Computed values

A substitutional Al impurity at the Zn site (Al_Zn) in Ba3Au2Zn2P4 (space group P-3m1) (1-in-8 replacement) was studied in LDA, where its density of electronic states g(E) within roughly 0.4 eV on either side of the Fermi level equals 0.249 states/eV per atom.
A substitutional Ir impurity at the Pt site (Ir_Pt) in LaPtAuGa2 (space group Cmme) (1-in-6 replacement) was studied in SG4, where its density of electronic states g(E) within roughly 0.4 eV on either side of the Fermi level equals 0.574 states/eV per atom.
Within HISS, Ti6CuAl5 (space group Cmmm) is found to have a density of electronic states g(E) within roughly 0.4 eV on either side of the Fermi level of 0.575 states/eV per atom.
Within HSE06, a substitutional Cu impurity at the Ni site (Cu_Ni) in MnNi2Al4 (space group R-3m) (1-in-8 replacement) is found to have a density of electronic states g(E) within roughly 0.4 eV on either side of the Fermi level of 0.243 states/eV per atom, a near-EF spin polarization of 9.42 %, a net spin magnetization integrated over the cell of 14.99 μ_B and a largest local spin magnetic moment μ_spin of 3.732 μ_B.
Rh2AgZn3 (space group Cmmm) was studied in WC, where its density of electronic states g(E) within roughly 0.4 eV on either side of the Fermi level equals 0.236 states/eV per atom.
A substitutional Pb impurity at the Ag site (Pb_Ag) in Y3Ag2Al (space group P4/mmm) (1-in-8 replacement) was studied in r2SCAN, where its density of electronic states g(E) within roughly 0.4 eV on either side of the Fermi level equals 0.637 states/eV per atom.
Within PBEsol, a neutral Si vacancy (V_Si) (next to 3 Ge and 1 Si) in Sn5Ge4Si3 (space group Cm) (36 atoms/cell) is found to have a density of electronic states g(E) within roughly 0.4 eV on either side of the Fermi level of 0.188 states/eV per atom.
A neutral Mg-on-Pt antisite (next to 4 Mg and 8 Pt) in MgPt3 (space group Cmmm) (32-atom cell) was studied in r²SCAN+D3(BJ)-ATM, where its density of electronic states g(E) within roughly 0.4 eV on either side of the Fermi level equals 0.550 states/eV per atom.